{"compound": "Mg-doped Rh Σ5 (210)[001] symmetric tilt grain boundary (fcc)", "system": "solute on the Rh site 1.9 Å away from the interface plane, boundary area of 0.81 nm² per solute atom", "method": "DFT-r2SCAN", "remark": "this method missed its lab check", "solute segregation energy, referenced to a substitutional site in bulk Rh (negative values favour segregation) [eV]": -0.28}